| crystal | symmetry | functional | result |
|---|---|---|---|
| Ti6IrSn | Amm2, #38 | r2SCAN | Fermi-level DOS projected onto Ti 3d orbitals (per eV per Ti atom) 0.90; Fermi-level DOS projected onto Ir 5d orbitals (per eV per Ir atom) 0.33; Fermi-level DOS projected onto Sn 5s orbitals (per eV per Sn atom) 0.024; Fermi-level DOS projected onto Sn 5p orbitals (per eV per Sn atom) 0.15 |
| FePd4Au3 | P4/mmm, #123 | r2SCAN | Fermi-level DOS projected onto Fe 3d orbitals (per eV per Fe atom) 0.67; Fermi-level DOS projected onto Pd 4d orbitals (per eV per Pd atom) 0.43; Fermi-level DOS projected onto Au 5d orbitals (per eV per Au atom) 0.15 |
| Ti3V3Pt2 | Pmm2, #25 | r2SCAN | Fermi-level DOS projected onto Ti 3d orbitals (per eV per Ti atom) 0.57; Fermi-level DOS projected onto V 3d orbitals (per eV per V atom) 0.61; Fermi-level DOS projected onto Pt 5d orbitals (per eV per Pt atom) 0.15 |
| MoRhPd4 | P2/m | r2SCAN | Fermi-level DOS projected onto Mo 4d orbitals (per eV per Mo atom) 1.06; Fermi-level DOS projected onto Rh 4d orbitals (per eV per Rh atom) 1.31; Fermi-level DOS projected onto Pd 4d orbitals (per eV per Pd atom) 0.61 |
| TiNbSnC | P-3m1, #164 | r2SCAN | Fermi-level DOS projected onto Ti 3d orbitals (per eV per Ti atom) 0.71; Fermi-level DOS projected onto Nb 4d orbitals (per eV per Nb atom) 0.68; Fermi-level DOS projected onto Sn 5s orbitals (per eV per Sn atom) 0.043; Fermi-level DOS projected onto Sn 5p orbitals (per eV per Sn atom) 0.21; Fermi-level DOS projected onto C 2p orbitals (per eV per C atom) 0.079 |
| PtBi3 | P21/m, #11 | r²SCAN+rVV10 | Fermi-level DOS projected onto Pt 5d orbitals (per eV per Pt atom) 0.19; Fermi-level DOS projected onto Bi 6s orbitals (per eV per Bi atom) 0.028; Fermi-level DOS projected onto Bi 6p orbitals (per eV per Bi atom) 0.41 |
| VRu4Ga3 | I4/mmm, #139 | r2SCAN | Fermi-level DOS projected onto V 3d orbitals (per eV per V atom) 0.41; Fermi-level DOS projected onto Ru 4d orbitals (per eV per Ru atom) 1.04; Fermi-level DOS projected onto Ga 4s orbitals (per eV per Ga atom) 0.023; Fermi-level DOS projected onto Ga 4p orbitals (per eV per Ga atom) 0.13 |
| TiAgIn | Cmcm, #63 | r2SCAN | Fermi-level DOS projected onto Ti 3d orbitals (per eV per Ti atom) 0.75; Fermi-level DOS projected onto Ag 4d orbitals (per eV per Ag atom) 0.034; Fermi-level DOS projected onto In 5s orbitals (per eV per In atom) 0.016; Fermi-level DOS projected onto In 5p orbitals (per eV per In atom) 0.15 |
| NbCoB4 | P6/mmm, #191 | r2SCAN | Fermi-level DOS projected onto Nb 4d orbitals (per eV per Nb atom) 0.35; Fermi-level DOS projected onto Co 3d orbitals (per eV per Co atom) 0.59; Fermi-level DOS projected onto B 2p orbitals (per eV per B atom) 0.080 |
| Pt4Cu7 | P-1, #2 | r2SCAN | Fermi-level DOS projected onto Pt 5d orbitals (per eV per Pt atom) 0.66; Fermi-level DOS projected onto Cu 3d orbitals (per eV per Cu atom) 0.15 |
| TiNb12Al3 | Pmmm, #47 | r2SCAN | Fermi-level DOS projected onto Ti 3d orbitals (per eV per Ti atom) 1.03; Fermi-level DOS projected onto Nb 4d orbitals (per eV per Nb atom) 1.24; Fermi-level DOS projected onto Al 3p orbitals (per eV per Al atom) 0.33 |
| Ti2Fe2Rh2InAl | P-4m2, #115 | r2SCAN | Fermi-level DOS projected onto Ti 3d orbitals (per eV per Ti atom) 0.33; Fermi-level DOS projected onto Fe 3d orbitals (per eV per Fe atom) 0.50; Fermi-level DOS projected onto Rh 4d orbitals (per eV per Rh atom) 0.25; Fermi-level DOS projected onto In 5s orbitals (per eV per In atom) 0.012; Fermi-level DOS projected onto In 5p orbitals (per eV per In atom) 0.15; Fermi-level DOS projected onto Al 3p orbitals (per eV per Al atom) 0.20 |
| Nb2RuAl3 | P63/mmc, #194 | r2SCAN | Fermi-level DOS projected onto Nb 4d orbitals (per eV per Nb atom) 1.06; Fermi-level DOS projected onto Ru 4d orbitals (per eV per Ru atom) 0.93; Fermi-level DOS projected onto Al 3p orbitals (per eV per Al atom) 0.19 |
| Lu2Ni2Al | Immm | r2SCAN | Fermi-level DOS projected onto Lu 5d orbitals (per eV per Lu atom) 0.48; Fermi-level DOS projected onto Lu 4f orbitals (per eV per Lu atom) 0.003; Fermi-level DOS projected onto Ni 3d orbitals (per eV per Ni atom) 0.41; Fermi-level DOS projected onto Al 3p orbitals (per eV per Al atom) 0.56 |
| K4NaZn3F12 | Im-3m, #229 | r2SCAN | Fermi-level DOS projected onto Zn 3d orbitals (per eV per Zn atom) 0.71; Fermi-level DOS projected onto F 2p orbitals (per eV per F atom) 0.33 |
| Ti3In2Ga | Cmmm, #65 | r2SCAN | Fermi-level DOS projected onto Ti 3d orbitals (per eV per Ti atom) 0.85; Fermi-level DOS projected onto In 5s orbitals (per eV per In atom) 0.007; Fermi-level DOS projected onto In 5p orbitals (per eV per In atom) 0.14; Fermi-level DOS projected onto Ga 4s orbitals (per eV per Ga atom) 0.010; Fermi-level DOS projected onto Ga 4p orbitals (per eV per Ga atom) 0.14 |